crystal; case; functional; remark; spin-up specific resistance [fΩ m²]; spin-down resistance-area product [fΩ m²]
Mn substituting for Si at the (101) twin boundary in MnP-type NiSi; 0.99 solute atoms per nm²; LDA + Landauer transport; "the same calculation in r2SCAN missed its lab check on pure metals' clean boundaries; a lower structure may exist; what a magnetic solute adds depends strongly on the functional; may not be converged"; 3.98; 4.09